First-principles data

Q: What does AM05 give for ordered Mg0.5Zn0.5Se [P6_3mc]?
A: The minimum optical phonon frequency ω_min at the Γ point (imaginary modes negative) is 32.29 cm^-1.

Q: What does PET-OMat-S (machine-learned potential) give for PdNiBiSb [P3m1]?
A: The minimum optical phonon frequency ω_min at the Γ point (imaginary modes negative) is 94.47 cm^-1.

Task: estimate the PET-MAD-S 1.6 (machine-learned potential) result for Ti3MoN2 [Imm2].
Answer: minimum optical phonon frequency ω_min at the Γ point (imaginary modes negative) 178.2 cm^-1

Task: estimate the rigid-ion Morse (force field) result for Mg5Zn2O7 [C2/m].
Answer: minimum optical phonon frequency ω_min at the Γ point (imaginary modes negative) 162.3 cm^-1

Task: estimate the GGA-PBE result for K4BePAs [R3m].
Answer: minimum optical phonon frequency ω_min at the Γ point (imaginary modes negative) 46.32 cm^-1

Q: What does rigid-ion Morse (force field) give for BaSrTiO4 [I4mm]?
A: The minimum optical phonon frequency ω_min at the Γ point (imaginary modes negative) is 101.1 cm^-1.

Q: What does GGA-PBEsol give for Al2CTe [R3m]?
A: The minimum optical phonon frequency ω_min at the Γ point (imaginary modes negative) is 107.9 cm^-1.

Q: What does PET-MAD-S 1.6 (machine-learned potential) give for ordered PdGe0.5Si0.5 [P2_1]?
A: The minimum optical phonon frequency ω_min at the Γ point (imaginary modes negative) is 64.08 cm^-1.

Task: estimate the PET-OMAD-S (machine-learned potential) result for AgInTe2 [R3m].
Answer: minimum optical phonon frequency ω_min at the Γ point (imaginary modes negative) 24.67 cm^-1

Q: What does PET-MAD-S 1.6 (machine-learned potential) give for MgLu [P-6m2]?
A: The minimum optical phonon frequency ω_min at the Γ point (imaginary modes negative) is 106.7 cm^-1.

Q: What does SevenNet-l3i5 (machine-learned potential) give for ScAlO3 [R-3]?
A: The minimum optical phonon frequency ω_min at the Γ point (imaginary modes negative) is 219.7 cm^-1.

Q: What does optB88-vdW give for PtPb4 [Ccce]?
A: The minimum optical phonon frequency ω_min at the Γ point (imaginary modes negative) is 27.85 cm^-1.

Task: estimate the r²SCAN result for GaAlBi2 [P3m1].
Answer: minimum optical phonon frequency ω_min at the Γ point (imaginary modes negative) 30.45 cm^-1

Task: estimate the PBE+D3(BJ) result for ScSbSe2Te [R3m].
Answer: minimum optical phonon frequency ω_min at the Γ point (imaginary modes negative) 51.82 cm^-1

Task: estimate the PET-OMAD-S+D3(BJ) (machine-learned potential) result for InSbSe3 [R3m].
Answer: minimum optical phonon frequency ω_min at the Γ point (imaginary modes negative) 55.64 cm^-1

Task: estimate the GGA-PBEsol result for InAlSe3 [R3c].
Answer: minimum optical phonon frequency ω_min at the Γ point (imaginary modes negative) 65.48 cm^-1